Calculated properties

Calculations on tetragonal intermetallic CaTiPt$_2$Al (space group I$\bar{4}$m2) with DFT-r2SCAN yield an atomic volume of 19.3 A^3/atom. With optPBE-vdW, we obtain for δ-Al$_3$Pd$_2$ a theoretical energy band gap of 0.00 eV. Calculations on rhombohedral Cs$_2$RbGaF$_6$ (cesium rubidium gallium fluoride) (space group R$\bar{3}$) with SCAN+rVV10 (remark: doubtful) yield an atomic volume of 18.7 A^3/atom. With DFT-HSE06, we obtain for monoclinic Zn$_4$Mg$_2$S$_3$Se$_3$ (space group P2/m) a theoretical energy band gap of 0.69 eV. With DFT-PBEsol, we obtain for cubic intermetallic YCu$_4$Ag (space group F$\bar{4}$3m) (with the lattice vectors of YPd$_4$Ag) a minimum optical phonon frequency ω$_{min}$ at the Γ point (imaginary modes negative) of 68.10 cm-1, an electron-phonon coupling constant λ of 0.490 and a mean free path of electrons at 300 K of 4.660 nm. Calculations on rhombohedral Li$_2$HfI$_6$ (lithium hafnium iodide) (space group R$\bar{3}$) with GW (G0W0 from PBEsol) yield a theoretical lowest direct bandgap of 3.713 eV. Calculations on trigonal GaB$_3$As$_3$P (space group P3m1) with DFT-PBEsol (remark: without LO-TO splitting) yield a top zone-centre optical mode of 710 cm-1. With DFT-HSE06, we obtain for Mg3Zn2O5 (space group R-3m) (+1.6% biaxial strain in the (0001) plane) a theoretical energy band gap of 4.56 eV. With DFT-HSE06, we obtain for rhombohedral Pb$_3$Zn$_2$S$_3$Se$_2$ (space group R$\bar{3}$m) a theoretical lowest direct bandgap of 0.999 eV and a m$_h$* (harmonic average over directions) of 0.234 m0. Calculations on AlB2-type TiB$_2$ with AM05+SOC yield a DOS near E$_F$ (about ±0.4 eV) of 0.142 states/eV per atom. Calculations on MnAl2 (space group P4/mmm) with PET-OMat-S (machine-learned potential) (remark: without LO-TO splitting) yield a top zone-centre optical mode of 390 cm-1. With DFT-r2SCAN, we obtain for PdGa5 (space group P-62m) a ħω_p (directional average) of 7.539 eV, a basal-plane Drude plasma energy ħω_p of 7.915 eV, a ħω_p,c of 6.726 eV, a directionally averaged resistivity–mean free path product of 9.685 10⁻¹⁶ Ω m², an in-plane ρλ product of 9.101 10⁻¹⁶ Ω m² and a c-axis resistivity–mean free path product of 11.11 10⁻¹⁶ Ω m². With HSE03, we obtain for Sc2Te (space group P4/nmm) (remark: doubtful: it relaxed to a cell whose proportions differ from the given one's by over 8%) a theoretical energy band gap of 0.00 eV. With DFT-HSE06, we obtain for wurtzite MgTe (space group P63mc) (-0.75% biaxial strain in the (0001) plane) (remark: without LO-TO splitting) a top zone-centre optical mode of 268 cm-1. Calculations on monoclinic ScLu$_3$N$_2$O$_3$ (space group Cm) with SevenNet-l3i5 (machine-learned potential) yield a Hill-averaged shear modulus G$_H$ of 49.79 GPa, a Hill-averaged Young's modulus of 131.0 GPa, a frequency of the highest optical mode at Γ in the computed cell of 699.6 cm-1, an E$_{mix}$ (ref. Lu$_4$N$_2$O$_3$ and Sc$_4$N$_2$O$_3$, both C2/m) of -6.444 meV/atom, a polycrystalline Poisson's ratio ν (Hill average) of 0.315 and a longitudinal wave velocity of the polycrystalline aggregate of 4.700 km/s. Calculations on tetragonal Bi$_2$O$_2$BrI (space group P4mm) with rev-vdW-DF2 yield a m$_e$* of 0.38 m0. With HSE03, we obtain for MgCd2ZnS4 (space group R3m) a c$_{13}$ of 40.74 GPa, a c$_{33}$ of 108.0 GPa, a c$_{44}$ of 18.37 GPa, a polycrystalline Poisson's ratio ν (Hill average) of 0.343, a longitudinal wave velocity of the polycrystalline aggregate of 4.789 km/s and an isotropic aggregate V$_S$ of 2.342 km/s. With DFT-PBEsol, we obtain for HfNbN2 (space group P63/mmc) (on the lattice of HfZrN2) an average nearest-neighbour interatomic distance of 2.261 Å and an average Nb-site bond length (6 nearest neighbors) of 2.274 Å. With DFT-PBEsol, we obtain for rhombohedral W$_2$GaC (tungsten gallium carbide) (space group R3m) (+2.4% equibiaxial strain in (0001)) a DOS near E$_F$ (about ±0.2 eV) of 0.576 states/eV per atom, an avg. Fermi velocity v$_F$ of 5.030 10⁵ m/s and a direction-averaged in-plane stress σ$_{ip}$ (positive for tension) of 5.053 GPa. Calculations on La2Ti2GeO9 (space group C2/m) with DFT-HSE06 yield an atomic volume of 12.8 A^3/atom. Calculations on trigonal intermetallic La$_2$AgIn$_3$ (space group P3m1) (under 3 GPa pressure) with PET-MAD-S 1.6 (machine-learned potential) (remark: without LO-TO splitting) yield a top zone-centre optical mode of 170 cm-1. Calculations on tetragonal Rh$_2$LaB$_2$O (space group I4/mmm) with DFT-PBEsol yield an atomic volume of 12.4 A^3/atom. Calculations on monoclinic Zr$_2$CoSi$_2$ (zirconium cobalt silicide) (space group C2/m) (+1.6% strain applied along the [010] axis) with DFT-PBEsol yield an atomic volume of 15.7 A^3/atom. Calculations on monoclinic intermetallic FeRu$_3$Pt$_8$ (space group C2/m) with AM05 (remark: not the ground state; doubtful) yield a DOS near E$_F$ (about ±0.4 eV) of 1.135 states/eV per atom.